{"formula": "a Si dangling bond (backed by two O and one Si) with added OH near the interface of SiO2 on Si0.75Ge0.25(110) strained to Si", "case": "1.4 Å into the amorphous SiO2 from interface 1", "xc": "r²SCAN", "remark": "one site in one model; the site was built around H, so may be tight; a lower structure may be missing; not checked against measurements", "passivation reaction energy (negative if exothermic) exchanging atoms with O2 molecules and H2 molecules (Fermi level at mid-gap of Si0.75Ge0.25) [eV]": -5.05, "passivation reaction energy (negative if exothermic) from H2O, releasing 1/2 H2 (Fermi level at mid-gap of Si0.75Ge0.25) [eV]": -2.57}
{"formula": "C dangling bond (backed by three Si) with added OH near the interface of SiO2 on the polar faces of 4H-SiC", "case": "depth 1.0 Å in the 4H-SiC, SiO₂ on C-face (000-1), interface 2", "xc": "HISS", "remark": "one site in one model; the site was built around H, so may be tight; a lower structure may be missing; not checked against measurements", "passivation reaction energy (negative if exothermic) exchanging atoms with O2 molecules and H2 molecules (Fermi level at mid-gap of 4H-SiC) [eV]": -2.77, "passivation reaction energy (negative if exothermic) from H2O, releasing 1/2 H2 (Fermi level at mid-gap of 4H-SiC) [eV]": -0.01}
{"formula": "Si dangling bond (backed by one Ge, one O and one Si) with added OH near the interface of HfO2/SiO2 on Si0.75Ge0.25(001) strained to Si", "case": "0.6 Å beneath interface 1 in Si₀.₇₅Ge₀.₂₅, upper (001) Si₀.₇₅Ge₀.₂₅–SiO₂ interface", "xc": "HISS", "remark": "one site in one model; the site was built around H, so may be tight; a lower structure may be missing; not checked against measurements", "passivation reaction energy (negative if exothermic) exchanging atoms with O2 molecules and H2 molecules (Fermi level at mid-gap of Si0.75Ge0.25) [eV]": -4.70, "passivation reaction energy (negative if exothermic) from H2O, releasing 1/2 H2 (Fermi level at mid-gap of Si0.75Ge0.25) [eV]": -1.94}